First-principles data

1. wurtzite beryllium oxide, H_i–H_i complex, charge 0, C3v symmetry, local vibrational mode: the highest of 3, mainly a stretch of H-H: RPBE at r2SCAN's lattice harmonic wavenumber 4694 cm-1
2. amorphous HfO2 with 6.7 F per nm², Cl atom (bonded to Cl) of intact adsorbed Cl2, coverage 0.84 per nm²: r2SCAN+rVV10 (remark: one small patch, and a learned potential made the glass; the surface is metastable, as it has a lower form) bond length Cl-Cl 2.02 Å, height above the adsorbate-free surface's top heavy atom -1.0 Å
3. sinoite (disilicon dinitride oxide), Al_Si–P_Si complex, in its lowest form at each charge: HSEsol (remark: the pair may not be bound; not checked against measurements) relaxation volume (charge -2, Fermi level at the valence band top) 16.3 Å³, relaxation volume (charge -2, Fermi level at the conduction band bottom) -2.6 Å³, slope of the formation energy with tensile biaxial strain in the (001) plane (charge -2, Fermi level at the valence band top) -286 meV/%, slope of the formation energy with tensile strain under uniaxial stress along [100] (charge -2, Fermi level at the valence band top) -89 meV/%
4. HfS2 (P-3m1) with P on 5.56% of the S sites (1.7×10²¹ cm⁻³), bulk layered crystal, periodic array of neutral dopants, at the undoped r2SCAN+rVV10 lattice, no spin-orbit coupling: r2SCAN on r2SCAN+rVV10 geometries (remark: not checked against measurements; its carriers are neither clearly free nor bound; the valence band edge is ill-defined) mean energy of the minority-spin P p level in the valence band (above the valence band edge) -0.090 eV, bottom of the minority-spin P p level in the valence band (above the valence band edge) -0.52 eV, top of the minority-spin P p level in the valence band (above the valence band edge) 0.43 eV, filling of the minority-spin P p level in the valence band 76 %, share on P of the minority-spin P p level in the valence band 29 %
5. the gas-phase protolysis MoH2(EtCp)2 + HCOOH → MoH2(EtCp)(HCOO) + EtCpH, EtCpH: 1-ethylcyclopentadiene: PBE0-D3(BJ)//ωB97X-D3(BJ) (remark: the same calculation in ωB97M-V missed its lab check on transition metals' reaction enthalpies) reaction enthalpy at 298 K 157.4 kJ/mol
6. reaction Si(CH3)(NH2)2-NHSiH3 + HF + HCl (aq, Si-N cleavage, SiCN cluster model), 3 further explicit waters, etchant at 1 mol/L, its parts already together, associative path: PBE0-D3(BJ)/SMD//B3LYP-D4 (remark: this method missed its lab check) Gibbs energy of the reactant complex relative to the separated reactants (25 °C) -43.9 kJ/mol, Gibbs energy of the first transition state relative to the separated reactants (Si-F forms, 25 °C) -21.7 kJ/mol, Gibbs energy of the first intermediate relative to the separated reactants (adduct, 25 °C) -99.3 kJ/mol, Gibbs energy of the second intermediate relative to the separated reactants (adduct, 25 °C) -51.0 kJ/mol, Gibbs energy of the third intermediate relative to the separated reactants (adduct, 25 °C) -79.6 kJ/mol, Gibbs energy of the product complex relative to the separated reactants (25 °C) -132.1 kJ/mol
7. a free-standing (111) film of 6 cation layers cut from monoclinic (P21/c) HfO2, bare, doped with 1 Al for Hf and 1 interstitial H per 49 Å² cell, dopants in the second cation layer: one-shot HSE06 on r2SCAN+rVV10 orbitals and geometries (remark: the same calculation in r2SCAN+rVV10 missed its lab check) segregation energy from the film's middle (negative if favorable) -0.298 eV per Al
8. the reaction WBr5* → WBr4* + Br* on Si-terminated tetragonal WSi2(112) precovered with 5.6 I per nm², 1.24 nm² cell: RPBE//rev-vdW-DF2 (remark: the layer has a lower arrangement that the search missed; the surface itself rearranges; the layer rearranges into a higher form than its reference, and a lower one may exist; may include a further rebuilding of the surface; any barrier to entering the layer is left out) energy of the transition state relative to the gas-phase reactant 1.81 eV
9. surface reaction Ta(CH3O)4N* → Ta(CH3O)3N* + CH3O* on the N termination of ε-phase TaN(10-11): rev-vdW-DF2 Ta-O distance in the transition state (breaking bond) 2.86 Å, magnitude of the transition state's imaginary frequency (rigid slab) 75 cm-1, net Bader charge on the adsorbate in the transition state -1.27 e, zero-point correction to the forward barrier -0.07 eV
10. a-InGaZnO4 at a low density of 5.53 g/cm³, In atom (neighbours O at 2.08, 2.09, 2.11, 2.12 and 2.30 Å; nearest metal Zn at 3.08 Å; 4.62 Å from the defect) at an O vacancy holding one H (charge 0; as H on metal; the missing O was bonded to 1 In, 1 Ga and 1 Zn; nearest metals Ga at 1.7 Å, Zn at 2.2 Å, In at 2.3 Å, Ga at 2.8 Å and Ga at 3.3 Å): DFT-r2SCAN (remark: not checked against measurements; a learned potential made the glass; it may ionize in a larger cell; this method's Ga and In couplings were 30 to 70% too small in two measured radicals; the isotropic part lacks core polarization; this form is never the stable one in HSE06) isotropic ¹¹⁵In hyperfine coupling 203 MHz, principal ¹¹⁵In hyperfine value (smallest in size) 202 MHz, principal ¹¹⁵In hyperfine value (middle in size) 203 MHz, principal ¹¹⁵In hyperfine value (largest in size) 205 MHz
11. a single Co adatom at a close-packed step of Rh(100): r2SCAN+rVV10 (remark: this method missed its lab check on metal adatoms; the program warned about an electronic state; the slab's magnetism may be an artefact) adsorption energy at the step's foot, from the free atom (negative if bound) -4.849 eV
12. amorphous phase of In-Ga-Zn-O with 1:3:6 cation stoichiometry, O atom (bonded to 1 Ga and 3 Zn; 1.53 Å from the defect) at interstitial H (charge +1; as a hydroxyl; nearest metals Ga at 2.2 Å, Zn at 2.3 Å, Zn at 2.3 Å, Zn at 2.7 Å and Zn at 2.8 Å): HSE06 on r2SCAN geometries (remark: such values missed their lab check; a learned potential made the glass; includes a lasting rearrangement of the glass) quadrupole coupling C_Q of ¹⁷O 3.44 MHz
13. zinc blende silicon carbide, N_C–V_Si complex, 3C polytype, charge -1, spin 1, about C3v symmetry, nucleus: C with 4 Si at 1.88 to 1.91 Å, 2.97 Å from the atom with the most spin, mean of 6 alike: r2SCAN on HSE06 geometries (remark: in a test radical the isotropic part was over 25% off the all-electron value) isotropic ¹³C hyperfine coupling a 7.75 MHz, axial ¹³C hyperfine coupling b (A∥ = a + 2b) 1.78 MHz
14. ligand-exchange pathway from AlH(CH3)2 + SnCl4 to AlH(CH3)Cl + Sn(CH3)Cl3 in the gas phase: PBE0-D3(BJ)//ωB97X-D3(BJ) (remark: not checked against measurements) activation enthalpy at 298 K (from separated reactants, singlet path) -8.8 kJ/mol
15. bare GaN(10-10), ordered monolayer of the thiol C11H22S (R-SH → RS* + H*, R = undec-10-enyl, H* on a surface anion), 3.04 molecules per nm², 1 per cell: r2SCAN+rVV10 on rev-vdW-DF2 geometries (remark: not checked against measurements) reaction energy per molecule (from the uncoated surface and the gas, negative if favourable) -3.80 eV
16. diamond-cubic Ge (Fd-3m), In on Ge's site next to S on Ge's site, in its lowest form at each charge: DFT-HSE06 transition level above the valence band top at a hydrostatic volume change of -1.5% (+1/0) 0.518 eV, transition level above the valence band top at a hydrostatic volume change of +1.5% (+1/0) 0.478 eV, transition level above the valence band top at -2% biaxial strain in the (001) plane in the most favourable orientation (+1/0) 0.394 eV, transition level above the valence band top at +2% biaxial strain in the (001) plane in the most favourable orientation (+1/0) 0.268 eV, transition level above the valence band top at -1% strain under uniaxial stress along [110] in the most favourable orientation (+1/0) 0.419 eV, transition level above the valence band top at +1% strain under uniaxial stress along [110] in the most favourable orientation (+1/0) 0.421 eV
17. Ga2O3 in the amorphous phase, 16 O atoms (those within 4 Å of the defect) at an O vacancy holding two H (charge 0; as two H on metals; the missing O was bonded to 3 Ga; nearest metals Ga at 1.6 Å, Ga at 2.0 Å, Ga at 2.1 Å, Ga at 3.0 Å and Ga at 3.6 Å): DFT-r2SCAN (remark: not checked against measurements; a learned potential made the glass) mean initial-state O 1s binding-energy shift (relative to the same atoms without the defect) 0.02 eV
18. HCOOH(ads) → CHOH(ads) + O(ads) on Mo(110) at a CH2CHCHCH2 precoverage of 1.8 nm⁻², 1.12 nm² cell: rev-vdW-DF2 (remark: this method missed its lab check on clean surfaces' barriers; the layer has a lower arrangement that the search missed; the barrier may be too high, as the path starts above the reactants' lowest state; any barrier to entering the layer is left out) energy of the transition state relative to the gas-phase reactant -1.19 eV
19. NbP (niobium phosphide) (I4_1md), freestanding 1.09 nm thick membrane with (112) surface orientation, made, 10 atomic layers, unlike faces with the top one Nb-terminated, with 3.4 Cl atoms/nm² adsorbed in an ordered layer on the top face, 300 K, current along [1-10]: PBEsol + non-self-consistent spin-orbit coupling on rescaled r2SCAN geometries (remark: not checked against measurements; functionals differ widely on its moments) ballistic conductance per width 2.99 G₀/nm, ballistic conductance per cross-sectional area 0.213 ×10¹⁵ S/m², ratio to the bulk's ballistic conductance per area 3.31, ratio to the bulk's conductivity (at the same constant relaxation time) 1.31, ratio to the clean film's ballistic conductance (along the same crystal direction) 0.811
20. amorphous gallium zinc oxide with an atomic Ga:Zn ratio of 2:1, Ga atom (neighbours O at 1.85, 1.87, 1.91 and 2.20 Å; nearest metal Ga at 2.82 Å; 4.17 Å from the defect) at an O vacancy holding one H (charge 0; as H on metal; the missing O was bonded to 2 Ga and 1 Zn; nearest metals Ga at 1.6 Å, Zn at 1.8 Å, Ga at 3.0 Å, Zn at 3.3 Å and Ga at 3.4 Å): LAK on r2SCAN geometries (remark: a learned potential made the glass; this form is never the stable one in HSE06) net s spin on the atom (in its PAW sphere) 0.041 electrons, net p spin on the atom (in its PAW sphere) 0.048 electrons, net d spin on the atom (in its PAW sphere) 0.013 electrons
21. ZnO (zinc oxide), In_Zn–V_O complex, net spin 0 μB at charge +3 and 1 μB at charge +2, in a metastable form at charge +2: DFT-r2SCAN (remark: one charge is never the lowest (negative U); the pair isn't bound at some charges; one charge would lose its carrier to a band) mass-weighted displacement ΔQ between the charge states (+3/+2) 11.17 amu^½ Å, largest displacement of an atom between the charge states (+3/+2) 0.94 Å
22. gaseous Mo(NtBu)2Br2, name: dibromobis(tert-butylimido)molybdenum: binary-encounter-Bethe (BEB) theory on Hartree-Fock orbitals with an ωB97M-V threshold (remark: not checked against measurements) total electron-impact ionization cross section at 10 eV 0.184 Å², total electron-impact ionization cross section at 12 eV 1.16 Å²
23. wet-etch step in which aqueous OH⁻ breaks the Ge-Si bond of the SiGe cluster model Ge(SiH3)(OH)2-SiH3, 1 further explicit water, etchant at 1 mol/L, associative path: r2SCAN-D4/SMD//B3LYP-D4 (remark: this method missed its lab check; with so few waters the barrier may be far off; ωB97M-V's barriers for Ge and SiGe are far above those from measured etch rates) Gibbs energy barrier at 25 °C (largest rise from the reactants or any minimum reached first) 69.1 kJ/mol, log10 of the Eyring rate per bond in s⁻¹ (25 °C, 1 mol/L of etchant) 0.7
24. the gas-phase oxygen transfer RhH(PF3)3 + N2O → RhH(O)(PF3)3 + N2: r2SCAN-D4//ωB97X-D3(BJ) (remark: the same calculation in ωB97M-V missed its lab check on activation energies; a far lower saddle may exist) transition-state enthalpy at 298 K (relative to the separated reactants, triplet path, step 2 of 2) 144.4 kJ/mol